Calculated properties

| Crystal | Symmetry | Case | Theory | Remark | Result |
|---|---|---|---|---|---|
| monoclinic hafnium oxide | - | carbon at an interstitial site, overall spin moment 0 μB when the defect charge is +4, 1 μB when it is +3, metastable arrangement when it is +3 | r2SCAN | one charge is never the lowest (negative U); the host also self-traps holes; from an extrapolated curve; such barriers missed their lab check, and real ones can be far lower | Marcus hole-capture barrier, q = +3 1.86 eV |
| quartz (silica) | P3221 | osmium on the silicon site, spin state with total moment 2 μB for defect charge +2 and 1 μB for defect charge +1 | r2SCAN | the spin is unsure; from an extrapolated curve; such barriers missed their lab check, and real ones can be far lower | Marcus hole-capture barrier, q = +1 0.19 eV |